Simulation summary

O-site N dopant in low-density a-InGaZnO₄ (5.24 g/cc), at an O site originally bonded to Ga at 1.81 Å, Ga at 1.86 Å, Zn at 2.00 Å; DFT-r2SCAN (remark: a learned potential made the glass; not checked against measurements, and a related check on crystals missed; a single hole may be bound too weakly; one site in one model; includes a lasting rearrangement of the glass); donor level (+/0) below E_c 1.40 eV; donor level (+/0) above E_v 0.06 eV